Simulation summary

formula  symmetry  system  theory  remark  result
C1 Hf1 Se1 Zr1  P6_3mc  -  OFR2  -  V/N 15.9 Å3/atom
Cs6 O1 Te2  P-3m1  -  r²SCAN  doubtful  harmonic average of the effective mass of holes over crystal directions 1.770 m_e
Ge1 O7 Sc2 Si1  Cm  -  MN12-SX  -  computed band gap Eg 6.67 eV
In2 S2 Se1  Imm2  -  M06-SX  -  computed band gap Eg 1.41 eV
CsH2N  Cm  -  PBEsol  without LO-TO splitting  highest optical phonon frequency at Γ 3358 cm⁻¹
Mo1 Nb2 Ta1 W4  C2/m  -  PET-OMat-S (machine-learned potential)  without LO-TO splitting  highest optical phonon frequency at Γ 277 cm⁻¹
Cd2 Mg2 Se1 Te5 Zn2  Pm  -  PBEsol  -  V/N 30.6 Å3/atom
As1 P1 Rh2 Zr2  P-4m2  -  PBEsol  -  V/N 17.8 Å3/atom
Ge2 Hf1 Mo5  P-4m2  -  PBEsol  -  formation energy from the elements -0.25 eV atom⁻¹
Na2LiTlI4  Cmmm  +1% biaxial strain in the (010) plane  r²SCAN  without LO-TO splitting  highest optical phonon frequency at Γ 183 cm⁻¹
CrB-type YGe  -  -0.8% biaxial strain in the (001) plane  HSE06  -  V/N 22.4 Å3/atom
C4 Mo1 Si2 W1  P3m1  -  PBEsol  -  lowest zone-centre optic mode frequency (negative when imaginary) 67.37 cm⁻¹
Na2 P1 Se4 Tl1  I-42m  at 2 GPa  HSE12s  -  V/N 26.5 Å3/atom
Cu3 Ta1  Fm-3m  -  HISS  -  density of states within about 0.2 eV of the Fermi energy 0.247 states/eV per atom; Fermi velocity averaged over the Fermi surface 6.380 10⁵ m/s
AgMnInS3  P1  +2% biaxial strain in the (001) plane  LDA  -  computed band gap Eg 0.38 eV
Ca2 N4 Se1 Sr6  R3m  -0.8% biaxial strain in the (0001) plane  r²SCAN  -  computed minimum direct energy gap 0.495 eV
TiNi2  Fd-3m  -  PET-OMat-S (machine-learned potential)  without LO-TO splitting  highest optical phonon frequency at Γ 409 cm⁻¹
F3 O4 Sb1 Sn3  R3  -  r²SCAN  doubtful  effective mass of electrons 2.07 m_e
CrB-type NbB  Cmcm  +0.8% biaxial strain in the (001) plane  AM05  -  density of states within about 0.2 eV of the Fermi energy 0.242 states/eV per atom; Fermi velocity averaged over the Fermi surface 5.965 10⁵ m/s; strain energy Es 2.539 meV/atom; average in-plane stress (tensile positive) 4.676 GPa
C7 Ge1  P-43m  -  HSE06  doubtful: it includes the strain energy of another functional's geometry  ΔH_mix from the Fd-3m end members Ge and C 735.4 meV/atom
Bi2 Ge2 S5  R3m  -  r²SCAN+rVV10  -  density 5.577 g/cm³; average nearest-neighbor distance 2.647 Å; unit-cell edge length a 3.880 Å; c 49.58 Å; mean first-shell distance ⟨R⟩ for the S site 2.787 Å
Ca1 O8 P2 Sn1  C2/m  -  PBEsol+D3(BJ)  doubtful: it includes the strain energy of another functional's geometry  formation energy from the elements -2.41 eV atom⁻¹
Bi1 S3 Si1  P-31m  -  PET-OMAD-S+D3(BJ) (machine-learned potential)  without LO-TO splitting  highest optical phonon frequency at Γ 587 cm⁻¹
Cl1 Po1  C2/m  +2.25% biaxial strain in the (001) plane, other dimensions held  HISS  -  computed band gap Eg 1.24 eV